First-principles data

DFT-PBEsol predicts that SnCoAg2 in P63/mmc (in the unit cell of Mg2CoSn) has a net moment of 0.18 μB per atom. PET-OMAD-S (machine-learned potential) predicts that ordered Ge0.125Si0.875 in P3m1 ((10-10) in-plane biaxial strain of -1.5%) has a volume of 19.9 Å³ per atom. hybrid DFT (HSE06) predicts that scheelite-type YVO4 in I41/a (-1% uniaxial strain along [001]) has a calculated band gap of 4.39 eV. In the lab, unstrained YVO4 (I41/amd) shows a band gap of 3.7 eV (host lattice of activated phosphor). AM05 predicts that NbTiO4 in I-4m2 ([001] axis strained uniaxially by +2%) has a net moment of 0.11 μB per atom. r2SCAN+D4 predicts that SrMg2TeO6 in R-3 (at 10 GPa) has a lowest optical phonon at the zone centre (negative if imaginary) of 101.1 cm⁻¹, a mean electronic relative permittivity of 3.163, a long-wavelength refractive index (mean over directions) of 1.778 and a birefringence (extraordinary less ordinary index) of 0.036. TPSS gives ZnSc4Zr in P4/mmm (remark: doubtful: it includes the strain energy of another functional's geometry) an energy of formation of -0.10 eV per atom. AM05 predicts that AuNbTiMn in P4mm has a net moment of 0.64 μB per atom. DFT (r2SCAN) predicts that ZnBaBO3F in P-6 ((11-20) in-plane biaxial strain of +2%) has an energy relative to the unstrained cell of 4.557 meV/atom and a mean in-plane stress, positive in tension of 2.605 GPa. DFT (r2SCAN) gives MoNb5 in Cmmm ([010] axis strained uniaxially by -2.4%) a volume of 17.5 Å³ per atom. r2SCAN+SOC predicts that TiZrHfN3 in C2 has a density of states within about 0.4 eV of the Fermi level of 0.384 states/eV per atom. AM05 gives SnFe in Cmmm a net moment of 0.97 μB per atom. DFT (LDA) gives ordered AlSb0.2As0.8 in Immm (remark: doubtful: it includes the strain energy of another functional's geometry) an energy of formation of -0.20 eV per atom.